Au4CuIn4 (I-42m); optB88-vdW; density of states within about 0.2 eV of the Fermi energy: 0.329 states/eV per atom
potarite (PdHg), +4.5% [100]/[001] shear strain; MACE-MPA-0 (machine-learned potential) (remark: without LO-TO splitting); maximum zone-center phonon frequency (no LO-TO splitting): 149 cm-1
ZrIn3 (I4/mmm); SevenNet-0 (machine-learned potential); atomic volume: 22.9 Å^3/atom
Mg4In3Cd (P4/mmm); PET-OMat-S (machine-learned potential) (remark: doubtful: it relaxed to a cell whose proportions differ from the given one's by over 8%; without LO-TO splitting); maximum zone-center phonon frequency (no LO-TO splitting): 185 cm-1
Ti6GaSi (P-6m2); DFT-PBEsol; atomic volume: 15.4 Å^3/atom
bcc Ta; hybrid DFT (HSE06); density of states within about 0.2 eV of the Fermi energy: 1.111 states/eV per atom; average band velocity magnitude at E_F: 6.792 10⁵ m/s
Hf3Ti3CoSeS (P-6), -0.8% equibiaxial strain in (0001); DFT (r2SCAN); atomic volume: 16.2 Å^3/atom
VCoGe (Pnma), (001)-plane biaxial strain: -2.4%, cell clamped out of plane; MGGAC; theoretical energy gap: 0.00 eV
NaBiHf2O6 (C2/m), on the lattice of NaBiTi2O6; ωB97X; theoretical energy gap: 8.47 eV
Co3AuSn6 (R-3m); PET-OMat-S (machine-learned potential); arithmetic mean of the Voigt and Reuss shear moduli: 35.28 GPa; VRH-averaged elastic modulus E: 93.91 GPa; elastic tensor component C11: 134.5 GPa; elastic tensor component C12: 68.10 GPa; elastic tensor component C13: 72.19 GPa; elastic tensor component C33: 139.5 GPa
CaMnSb2 (P4/nmm); DFT (r2SCAN); largest on-site spin moment: 4.077 μ_B
C2H3P (Cmc21), pressure: 3 GPa; vdW-DF-C09; atomic volume: 10.0 Å^3/atom
In4AlAs3Sb2 (Imm2); MACE-MPA-0 (machine-learned potential); formation enthalpy: -0.20 eV/atom
Sr2CoGe (R3m), on the lattice of Sr2IrGe; DFT-PBEsol (remark: doubtful); average band velocity magnitude at E_F: 2.775 10⁵ m/s
Cu2CdSiS2Se2 (Fmm2); MACE-MPA-0 (machine-learned potential); atomic volume: 21.4 Å^3/atom
Pb4ZnSeTe4 (I4/mmm); DFT-PBEsol; lowest zone-center optical phonon frequency (negative if imaginary): -115.6 cm-1; absorption edge at α = 10 μm⁻¹: 1.133 eV; optical reflectance for 589 nm light: 66.62 %; refractive index at a wavelength of 589 nm: 4.814; extinction coefficient k at 589 nm: 4.888; refractive index at a wavelength of 193 nm: 1.322